Q: What does DD-PBE0 on HSE06 geometries give for a complex of a N-for-O substitution and a N-for-O substitution in MgO (Fm-3m) (charge +3, spin 1/2, about C2v symmetry, nucleus: Mg with 5 O at 1.97 to 2.13 Å and 1 N at 2.17 Å, 2.17 Å from the atom with the most spin, mean of 2 alike) (remark: the isotropic part lacks core polarization)?
A: The isotropic hyperfine constant a(²⁵Mg) is -5.47 MHz and the b(²⁵Mg) = (A∥ − a)/2 is -1.07 MHz.

Task: estimate the HSE06 hybrid DFT result for a Mg-for-Si substitution in zinc-blende SiC (3C polytype, charge +1, spin 3/2, about Td symmetry, nucleus: Mg with 4 C at 2.13 Å, part of the defect, 2.13 Å from the atom with the most spin) (remark: the isotropic part lacks core polarization).
Answer: isotropic hyperfine constant a(²⁵Mg) 12.0 MHz and b(²⁵Mg) = (A∥ − a)/2 0.00 MHz

Task: estimate the PBEsol on HSE06 geometries result for a complex of a Mg-for-Hf substitution and a N-for-O substitution in HfO2 (Pca2_1) (charge +2, spin 1/2, on the O site with 3 Hf at a mean 2.10 Å, about C1 symmetry, nucleus: Mg with 6 O at 1.93 to 2.36 Å and 1 N at 2.29 Å, part of the defect, 2.29 Å from the atom with the most spin) (remark: the electron may be partly the host's own; the isotropic part lacks core polarization).
Answer: isotropic hyperfine constant a(²⁵Mg) 1.00 MHz and b(²⁵Mg) = (A∥ − a)/2 0.20 MHz

Task: estimate the HSE06 hybrid DFT result for Cl on O's site next to Mg on Ga's site in beta-Ga2O3 (C2/m) (charge +1, spin 1/2, on the O site with 3 Ga at a mean 1.91 Å and the Ga site with 6 O at a mean 2.00 Å, about C1 symmetry, nucleus: Mg with 5 O at 1.95 to 2.17 Å and 1 Cl at 2.40 Å, part of the defect, 2.17 Å from the atom with the most spin) (remark: the isotropic part lacks core polarization).
Answer: isotropic hyperfine constant a(²⁵Mg) 1.81 MHz and b(²⁵Mg) = (A∥ − a)/2 -0.27 MHz

Task: estimate the DD-PBE0 on HSE06 geometries result for a complex of an Al-for-Si substitution and a Mg-for-Si substitution in β-Si3N4 (P6_3/m) (charge 0, spin 1/2, about C1 symmetry, nucleus: Mg with 4 N at 1.91 to 2.05 Å, part of the defect, 2.05 Å from the atom with the most spin) (remark: the isotropic part lacks core polarization).
Answer: isotropic hyperfine constant a(²⁵Mg) 2.79 MHz and b(²⁵Mg) = (A∥ − a)/2 -0.24 MHz

Task: estimate the PBEsol on HSE06 geometries result for a complex of a Ge-for-Al substitution and a Mg-for-Al substitution in wurtzite AlN (P6_3mc) (charge -1, spin 1/2, about C1 symmetry, nucleus: Mg with 4 N at 2.02 to 2.06 Å, part of the defect, 3.24 Å from the atom with the most spin) (remark: this charge is never the stable one; the isotropic part lacks core polarization).
Answer: isotropic hyperfine constant a(²⁵Mg) -0.19 MHz and b(²⁵Mg) = (A∥ − a)/2 -0.05 MHz

Task: estimate the PBEsol on HSE06 geometries result for a complex of a Mg-for-Al substitution and a Zr-for-Al substitution in corundum (Al2O3) (charge -1, spin 1/2, about C1 symmetry, nucleus: Mg with 6 O at 1.92 to 2.13 Å, part of the defect, 2.83 Å from the atom with the most spin) (remark: the isotropic part lacks core polarization).
Answer: isotropic hyperfine constant a(²⁵Mg) 0.02 MHz and b(²⁵Mg) = (A∥ − a)/2 -0.21 MHz

Q: What does HSE06 hybrid DFT give for a complex of a C-for-O substitution and a Mg-for-Zr substitution in m-ZrO2 (charge 0, spin 1, on the O site with 3 Zr at a mean 2.09 Å, about C1 symmetry, nucleus: Mg with 6 O at 2.00 to 2.34 Å and 1 C at 2.40 Å, part of the defect, 2.4 Å from the atom with the most spin) (remark: the isotropic part lacks core polarization)?
A: The isotropic hyperfine constant a(²⁵Mg) is 1.09 MHz and the b(²⁵Mg) = (A∥ − a)/2 is -0.28 MHz.

Task: estimate the DD-PBE0 on HSE06 geometries result for a complex of a substitutional Mg impurity and a substitutional Sn impurity in diamond (C) (charge +1, spin 1/2, about Cs symmetry, nucleus: Mg with 9 C at 1.83 to 2.07 Å and 1 Sn at 2.26 Å, part of the defect, 3.71 Å from the atom with the most spin) (remark: the isotropic part lacks core polarization).
Answer: isotropic hyperfine constant a(²⁵Mg) 1.53 MHz and b(²⁵Mg) = (A∥ − a)/2 -1.30 MHz